Calculations on gaseous ZnMe(SH) (name: methyl(sulfanyl)zinc) with ωB97X-D3(BJ) yield an energy of zero-point vibrations of 1.212 eV, a lowest harmonic vibrational wavenumber of 52 cm^-1 and an ω_max (harmonic) of 3146 cm^-1. With ωB97M-V//ωB97X-D3(BJ), we obtain for the loss of NH₃ from AlCl₃(NH₃) to give AlCl₃ in the gas phase (remark: not checked against measurements) a dissociation energy at 0 K of 1.57 eV. With rev-vdW-DF2, we obtain for TaO₂ [I4₁/a] (remark: not checked against measurements) an enthalpy of formation at 298 K from solid Ta and O₂ gas at 1 bar (harmonic approximation) of -2.741 eV atom⁻¹. Calculations on HfCl4 adsorbed on a full inhibitor layer of butyl(dimethylamino)dimethylsilane (bound by SiMe2(nBu)(NMe2) → SiC8H20N* + ½ H2; 2.0 per nm²) on bare W(110) surface (surface cell area 1.48 nm²) with transition-state theory on optB88-vdW//r2SCAN+rVV10 (remark: not checked against measurements; with estimated vibrations) yield a log10 of the molecular desorption rate constant in s⁻¹ at 150 °C of 10.8, a log10 of the molecular desorption rate constant in s⁻¹ at 250 °C of 11.9 and a log10 of the molecular desorption rate constant in s⁻¹ at 350 °C of 12.6. With scalar-relativistic r2SCAN, we obtain for a pair of neutral F and Tc atoms in vacuum (minimum-energy electronic state among those found) a highest occupied one-electron energy level at an internuclear separation of 0.2 Å of -3.56 eV, a highest occupied one-electron energy level at an internuclear separation of 0.25 Å of -3.63 eV, a highest occupied one-electron energy level at an internuclear separation of 0.3 Å of -3.87 eV, a highest occupied one-electron energy level at an internuclear separation of 0.35 Å of -3.95 eV, a highest occupied one-electron energy level at an internuclear separation of 0.4 Å of -3.99 eV and a highest occupied one-electron energy level at an internuclear separation of 0.45 Å of -4.00 eV. With hybrid DFT (HSE06), we obtain for V_O with added S near the a-SiO₂/a-InGaZnO₄ interface (model 2) (d_int = 1.2 Å (in a-InGaZnO₄, from interface #1)) (remark: one site in one model; not checked against measurements) a binding energy of S relative to a free S atom (positive if bound), charge state +1 before and after binding of 3.52 eV. With PBE0-D3(BJ)//ωB97X-D3(BJ), we obtain for the gas-phase ion-pair formation e⁻ + SnMe2F → SnMe2⁺ + F⁻ + e⁻ (remark: not checked against measurements) a thermochemical threshold at 0 K of 8.35 eV. With CCSD(T)//ωB97X-D3(BJ), we obtain for the gas-phase dissociative ionization e⁻ + SiCl3(OMe) → SiCl2(OMe)⁺ + Cl + 2 e⁻ (remark: not checked against measurements) a thermochemical threshold at 0 K of 12.05 eV. Calculations on tetragonal (P42/nmc) ZrO2 with Ti on 6.25% of the cation sites (clamped to the polar phase's (111) plane at 0% biaxial strain, in its own lowest orientation, one quasi-random Zr30Ti2O64 cell) with HSE06 on r2SCAN+rVV10 geometries (remark: not checked against measurements) yield an offset of the highest occupied level from that of the polar Pca2_1 film, aligned at the anions of -0.16 eV and an E_CBM − E_CBM(polar Pca21 film), aligned at the anions of 0.31 eV. With harmonic transition-state theory on rev-vdW-DF2, we obtain for the reaction H2O2* → OOH* + H* on Cu(111) (remark: this method missed its lab check on barriers; a lower path, on which other bonds change too, may exist) a log10 k_fwd (s⁻¹) at 200 °C of 4.5, a log10 k_fwd (s⁻¹) at 300 °C of 5.8, a log10 k_fwd (s⁻¹) at 400 °C of 6.7, a log10 of the reverse reaction rate per site in s⁻¹ at unit coverages and 300 °C of 5.5 and a log10 of the reactive sticking coefficient at 300 °C of -6.2. Calculations on one NO molecule on free-standing monolayer h-BN with a triangular nine-atom hole (six B and three N) whose 9 rim atoms each carry one H (in its physisorption well on the way out) with HSE06-D3(BJ) on r2SCAN+rVV10 geometries yield a net spin magnetisation of 1 μB and a calculated zone-center energy gap in a periodic sheet of 96 atoms of 2.64 eV. Calculations on an O atom (bonded to 1 In and 2 Ga; 2.93 Å from the defect) at interstitial H (charge -1; as a hydroxyl; nearest metals Ga at 2.5 Å, In at 2.5 Å, Ga at 2.5 Å, Ga at 2.8 Å and In at 2.9 Å) in non-crystalline In-Ga oxide of metal composition In:Ga = 1:5 with HSE06 on r2SCAN geometries (remark: such values missed their lab check; a learned potential made the glass; metals trap two of the electrons, and in HSE06 such forms are almost never as stable as charge +1) yield a nuclear quadrupole coupling constant C_Q of ¹⁷O of 5.78 MHz.